Calculations on Fe10GaSn5 (Immm) with r2SCAN meta-GGA (remark: doubtful: it includes the strain energy of another functional's geometry) yield a ΔE_f of 0.2 eV/atom.

Calculations on Bi_Te in Ag2ZnGeTe4 (#121) (1 in 16) with DFT-LDA yield a density of states within about 0.4 eV of the Fermi energy of 0.274 states/eV per atom.

Calculations on v_Ge[0] (9-fold site) in Sc5Ge3 (#69) (32-atom cell, Ge-rich) with HSE06 hybrid DFT (remark: doubtful: it includes the strain energy of another functional's geometry) yield a formation energy of 3.0 eV.

Calculations on a sheet of Zr3SSe5 (P31m) (2 layers) with rev-vdW-DF2 yield a VBM depth below vacuum of 5.8 eV.

Calculations on VW3C4 (Fmm2) with r2SCAN meta-GGA (remark: doubtful: the cells may be in different spin or electronic states, so their differences needn't come from the stated change) yield an energy of mixing ΔE_mix (reference states: VC and WC, both in space group P-6m2) of 19.49 meV atom⁻¹.

With DFT (PBEsol), we obtain for TaB (Cmcm) a density of states within about 0.2 eV of the Fermi energy of 0.219 states/eV per atom.

With r²SCAN+rVV10, we obtain for a (110) slab of La4AgAl (#123) (5.4 Å film) a specific surface energy of 0.9 J m-2.

With r²SCAN+D3(BJ), we obtain for Sb2OSTe (#12) a crystal density of 5.639 g/cm³, a mean NN distance of 2.353 Å, a lattice parameter a of 11.74 Å, a lattice constant b of 4.124 Å, a cell length c of 10.47 Å and a β (conventional cell) of 103.1 °.

With MS-B86bl, we obtain for Ba2SrSnO (P4/mmm) (remark: doubtful: the cell and its end members may not have kept one structure) an energy of mixing ΔE_mix (reference states: Ba3SnO and Sr3SnO, both in space group Pm-3m) of 16.58 meV atom⁻¹.

With ωB97X, we obtain for Co substituting for Al in AgCdAlTe3 (Cm) (1 in 6) (remark: doubtful: the cells may be in different spin or electronic states, so their differences needn't come from the stated change) a calculated widest gap in the density of states around E_F of 3.479 eV.

Calculations on Pd7B3 (#186) with r²SCAN+SOC yield a density of states within about 0.4 eV of the Fermi energy of 0.326 states/eV per atom.

Calculations on Sb_Hg in In4HgSeTe2 (#10) (1 in 4) with r2SCAN meta-GGA yield a lattice parameter a of 7.319 Å, a lattice constant b of 4.314 Å, a cell length c of 7.592 Å, an average bond length at the dopant site (6 nearest neighbors) of 2.994 Å and a ΔV/V (per-atom volumes) of -0.089 %.